MnAl6 (Cmcm), Ni substituting for Al (site 1 of 3), 1 in 24 by TM (remark: doubtful: it includes the strain energy of another functional's geometry) → ΔE_sub -0.17 eV